Calculated properties

gas-phase reaction Nb(CH3)3Cl2 → Nb(CH2)(CH3)Cl2 + CH4
functional: RPBE//PBE0-D3(BJ)
remark: not checked against measurements
ΔH_298K of reaction: 2.4 kJ mol⁻¹

gas-phase reaction Al(Me-amd)Cl2 → Al(CH3NC(CH3)NCH2)Cl2 + H, Me-amd: N,N'-dimethylacetamidinate
functional: PBE0-D3(BJ)
remark: not checked against measurements
ΔH_298K of reaction: 354.0 kJ mol⁻¹
reaction entropy at 298 K and 1 bar: 104 J/(mol K)

gas-phase reaction dmbd → CH3C(CH2)CCH2 + CH3, dmbd: 2,3-dimethylbutadiene
functional: rev-vdW-DF2//PBE0-D3(BJ)
ΔH_298K of reaction: 366.5 kJ mol⁻¹

ligand-exchange reaction CpNi(allyl) + AlH$_3$ → CpNiH + AlH$_2$(CH$_2$CHCH$_2$) in the gas phase
functional: PBE0-D3(BJ)//ωB97X-D3(BJ)
remark: not checked against measurements
298 K reaction enthalpy: 64.1 kJ mol⁻¹

gas-phase reaction ScEt3 → ScHEt2 + C2H4
functional: r2SCAN-D4//PBE0-D3(BJ)
remark: not checked against measurements
ΔH_298K for the reaction: 129.0 kJ mol⁻¹

ligand redistribution SiF$_4$(g) + Zn(C$_2$H$_5$)$_2$(g) → SiF$_3$CH$_2$CH$_3$(g) + Zn(C$_2$H$_5$)F(g)
functional: CCSD(T)//ωB97X-D3(BJ)
remark: not checked against measurements
298 K reaction enthalpy: 26.3 kJ mol⁻¹

gas-phase reaction Zr(NEtMe)4 → ZrH(NEtMe)3 + MeN=CHMe
functional: r2SCAN-D4//PBE0-D3(BJ)
remark: not checked against measurements
ΔH_298K for the reaction: 164.6 kJ mol⁻¹

gas-phase reaction CH3N(CH3)CHCHN(CH3)CH3 → CH3N(CH3)CCH + HN(CH3)2
functional: PBE0-D3(BJ)
remark: not checked against measurements
ΔH_298K of reaction: 174.9 kJ mol⁻¹
reaction entropy at 298 K and 1 bar: 195 J/(mol K)

gas-phase reaction NbOCl3 → NbOCl2 + Cl
functional: PBE0-D3(BJ)
remark: not checked against measurements
ΔH_298K of reaction: 436.4 kJ mol⁻¹
reaction entropy at 298 K and 1 bar: 151 J/(mol K)

gas-phase reaction GeH3F → GeH2 + HF
functional: CCSD(T)//PBE0-D3(BJ)
remark: not checked against measurements
ΔH_298K for the reaction: 193.8 kJ mol⁻¹

ligand redistribution SiHCl$_3$(g) + SiH(CH$_3$)$_3$(g) → SiH$_2$Cl$_2$(g) + SiCl(CH$_3$)$_3$(g)
functional: CCSD(T)//ωB97X-D3(BJ)
remark: not checked against measurements
298 K reaction enthalpy: -20.4 kJ mol⁻¹

gas-phase abstraction reaction of SnCl$_4$ with CH$_3$ to give SnCl$_3$ and CH$_3$Cl
functional: ωB97M-V//ωB97X-D3(BJ)
298 K reaction enthalpy: -8.1 kJ mol⁻¹
molar Gibbs energy change on reaction at 100 °C and a pressure of 1 bar: -16.8 kJ mol⁻¹
molar Gibbs energy change on reaction at 200 °C and a pressure of 1 bar: -18.7 kJ mol⁻¹
molar Gibbs energy change on reaction at 300 °C and a pressure of 1 bar: -20.4 kJ mol⁻¹
molar Gibbs energy change on reaction at 400 °C and a pressure of 1 bar: -21.9 kJ mol⁻¹